{"compound": "Cr5MnRh6", "space_group": "Cmmm, orthorhombic", "system": "vanadium substituting for Cr (site 3 of 3), 1/15 substitution", "method": "MACE-MPA-0 (machine-learned potential)", "remark": "not the ground state", "ΔE_sub [eV]": -0.7}
{"compound": "Sr2MgTeO6", "space_group": "C2/m, monoclinic", "system": "S_O (5-fold site), 1/24 substitution", "method": "r2SCAN meta-GGA", "ΔE_sub [eV]": 4.1}
{"compound": "Sc4RhCo2Zn", "space_group": "R-3m, rhombohedral", "system": "Ir_Rh, 1/4 substitution", "method": "SevenNet-l3i5 (machine-learned potential)", "ΔE_sub [eV]": -0.2}
{"compound": "Mg2Ga", "space_group": "P-62m, hexagonal", "system": "Ca_Mg (13-fold site), 1/18 substitution", "method": "GGA-PBEsol", "ΔE_sub [eV]": -0.6}
{"compound": "Ca5Ir3O12", "space_group": "P-62m, hexagonal", "system": "C_O (4-fold site), 1/24 substitution", "method": "HSE06 hybrid DFT", "ΔE_sub [eV]": 3.9}
{"compound": "stannite Cu2ZnGeSe4", "space_group": "I-42m", "system": "Al substituting for Zn, 1 in 4", "method": "r2SCAN+SOC", "ΔE_sub [eV]": 0.1}
{"compound": "C40 CrSi2", "space_group": "P6222", "system": "Li substituting for Si, 1 in 18", "method": "r2SCAN meta-GGA", "ΔE_sub [eV]": 0.7}
{"compound": "Zn2In3", "space_group": "P63/mmc", "system": "Hg substituting for In (10-fold site), 1 in 18", "method": "r2SCAN+SOC", "remark": "doubtful: it includes the strain energy of another functional's geometry", "ΔE_sub [eV]": 0.1}
{"compound": "KTl2Br3", "space_group": "C2/m, monoclinic", "system": "Cl_Br (site 2 of 2), 1/15 substitution", "method": "r2SCAN meta-GGA", "ΔE_sub [eV]": -0.2}
{"compound": "CuAl2-type iron digermanide", "system": "Pd_Ge, 1/16 substitution", "method": "MS1", "remark": "doubtful: it includes the strain energy of another functional's geometry", "ΔE_sub [eV]": 0.1}
{"compound": "Ti2Ir6B", "space_group": "Fm-3m, cubic", "system": "Sc_Ti, 1/8 substitution", "method": "HSE06 hybrid DFT", "ΔE_sub [eV]": -0.7}
{"compound": "Ta2RuCo5", "space_group": "Cmmm, orthorhombic", "system": "Ag_Ru, 1/4 substitution", "method": "HSE06 hybrid DFT", "ΔE_sub [eV]": 2.0}
{"compound": "NbSi2C3", "space_group": "Cm", "system": "N substituting for C (next to 2 Nb and 2 Si), 1 in 15", "method": "HSE06 hybrid DFT", "ΔE_sub [eV]": -2.0}
{"compound": "MgZrRhZn", "space_group": "F-43m, cubic", "system": "Ca_Mg, 1/8 substitution", "method": "GGA-PBEsol", "ΔE_sub [eV]": 0.8}
{"compound": "tetragonal strontium titanium trioxide", "system": "H_O (6-fold site), 1/24 substitution", "method": "MACE-MPA-0 (machine-learned potential)", "ΔE_sub [eV]": 3.9}
{"compound": "Mg2SiO4", "space_group": "P-3m1", "system": "Sb substituting for Si, 1 in 6", "method": "AM05", "remark": "doubtful: it includes the strain energy of another functional's geometry", "ΔE_sub [eV]": 6.5}